ScFeRuSi$_{2}$ (space group #119) by r²SCAN -> per-atom electron population of the occupied Sc(3d) states 1.8, occupied Sc 3d band center relative to the Fermi level -2.25 eV, per-atom electron population of the occupied Fe(3d) states 6.7, occupied Fe 3d band center relative to the Fermi level -2.97 eV, per-atom electron population of the occupied Ru(4d) states 7.6, occupied Ru 4d band center relative to the Fermi level -2.93 eV
IrZn$_{2}$ (space group #139) by r²SCAN -> per-atom electron population of the occupied Ir(5d) states 8.5, occupied Ir 5d band center relative to the Fermi level -2.60 eV, per-atom electron population of the occupied Zn(3d) states 10, occupied Zn 3d band center relative to the Fermi level -7.42 eV
LaPdSn$_{3}$ (space group #65) by r²SCAN -> per-atom electron population of the occupied La(5d) states 2.2, occupied La 5d band center relative to the Fermi level -2.15 eV, per-atom electron population of the occupied La(4f) states 0.1, occupied La 4f band center relative to the Fermi level -1.63 eV, per-atom electron population of the occupied Pd(4d) states 9.3, occupied Pd 4d band center relative to the Fermi level -3.75 eV
CoFeSbO6 (space group P-31c) by r2SCAN+U -> per-atom electron population of the occupied Co(3d) states 6.9, barycentre of the filled part of the Co 3d band referenced to the valence band edge E$_{v}$ -3.74 eV, per-atom electron population of the occupied Fe(3d) states 5.6, barycentre of the filled part of the Fe 3d band referenced to the valence band edge E$_{v}$ -6.10 eV, per-atom electron population of the occupied Sb(5s) states 0.7, barycentre of the filled part of the Sb 5s band referenced to the valence band edge E$_{v}$ -8.05 eV
Na$_{4}$MnO$_{4}$ (space group #2) by r2SCAN+U -> per-atom electron population of the occupied Mn(3d) states 4.9, barycentre of the filled part of the Mn 3d band referenced to the valence band edge E$_{v}$ -4.28 eV, per-atom electron population of the occupied O(2p) states 5.2, barycentre of the filled part of the O 2p band referenced to the valence band edge E$_{v}$ -3.17 eV
KCe$_{3}$S$_{6}$ (space group #11) by r2SCAN+rVV10 -> per-atom electron population of the occupied K(3p) states 6.0, occupied K 3p band center relative to the Fermi level -13.51 eV, per-atom electron population of the occupied Ce(5d) states 2.0, per-atom electron population of the occupied Ce(4f) states 1.1, occupied Ce 4f band center relative to the Fermi level -1.13 eV, per-atom electron population of the occupied S(3p) states 4.6
YMnNiSi2 (space group I-4m2) by r²SCAN -> per-atom electron population of the occupied Y(4d) states 2.3, occupied Y 4d band center relative to the Fermi level -2.90 eV, per-atom electron population of the occupied Mn(3d) states 5.7, occupied Mn 3d band center relative to the Fermi level -3.07 eV, per-atom electron population of the occupied Ni(3d) states 8.9, occupied Ni 3d band center relative to the Fermi level -2.32 eV
Rh$_{5}$CuIn$_{4}$ (space group #123) by r²SCAN -> per-atom electron population of the occupied Rh(4d) states 8.5, occupied Rh 4d band center relative to the Fermi level -2.35 eV, per-atom electron population of the occupied Cu(3d) states 9.7, occupied Cu 3d band center relative to the Fermi level -2.22 eV, per-atom electron population of the occupied In(5s) states 1.0, occupied In 5s band center relative to the Fermi level -6.87 eV
C$_{8}$H$_{6}$BrNO$_{3}$ (space group #2) by r2SCAN+rVV10 -> per-atom electron population of the occupied N(2p) states 1.9, barycentre of the filled part of the N 2p band referenced to the valence band edge E$_{v}$ -7.53 eV, per-atom electron population of the occupied Br(4p) states 5.0, barycentre of the filled part of the Br 4p band referenced to the valence band edge E$_{v}$ -1.11 eV
MnAu$_{5}$Bi (space group #123) by r²SCAN -> per-atom electron population of the occupied Bi(6p) states 3.3, occupied Bi 6p band center relative to the Fermi level -3.22 eV
Sr5Ni2Bi (space group I4/mcm) by r²SCAN -> per-atom electron population of the occupied Ni(3d) states 9.1, occupied Ni 3d band center relative to the Fermi level -1.29 eV, per-atom electron population of the occupied Bi(6s) states 1.9, occupied Bi 6s band center relative to the Fermi level -10.86 eV, per-atom electron population of the occupied Bi(6p) states 4.9, occupied Bi 6p band center relative to the Fermi level -2.40 eV
N$_{2}$H$_{9}$InP$_{2}$O$_{8}$ (space group #43) by r²SCAN -> per-atom electron population of the occupied In(5p) states 0.8, barycentre of the filled part of the In 5p band referenced to the valence band edge E$_{v}$ -4.56 eV, per-atom electron population of the occupied P(3p) states 1.1, barycentre of the filled part of the P 3p band referenced to the valence band edge E$_{v}$ -4.66 eV, per-atom electron population of the occupied O(2p) states 5.0, barycentre of the filled part of the O 2p band referenced to the valence band edge E$_{v}$ -2.44 eV
Mg$_{2}$NiPdGa$_{4}$ (space group #38) by r²SCAN -> per-atom electron population of the occupied Ga(4p) states 2.5, occupied Ga 4p band center relative to the Fermi level -3.50 eV
Hf$_{3}$Ni$_{2}$Cu (space group #65) by r²SCAN -> per-atom electron population of the occupied Hf(5d) states 3.2, occupied Hf 5d band center relative to the Fermi level -2.65 eV, per-atom electron population of the occupied Ni(3d) states 8.8, occupied Ni 3d band center relative to the Fermi level -2.44 eV, per-atom electron population of the occupied Cu(3d) states 9.6, occupied Cu 3d band center relative to the Fermi level -3.73 eV
BaCoSiO$_{4}$ (space group #173) by r2SCAN+U -> per-atom electron population of the occupied Ba(5p) states 5.9, barycentre of the filled part of the Ba 5p band referenced to the valence band edge E$_{v}$ -11.21 eV, per-atom electron population of the occupied Co(3d) states 7.2, barycentre of the filled part of the Co 3d band referenced to the valence band edge E$_{v}$ -2.45 eV, per-atom electron population of the occupied Si(3p) states 0.9, barycentre of the filled part of the Si 3p band referenced to the valence band edge E$_{v}$ -4.50 eV
Nb10Ge6P (space group P-31m) by r²SCAN -> per-atom electron population of the occupied P(3p) states 3.4, occupied P 3p band center relative to the Fermi level -4.97 eV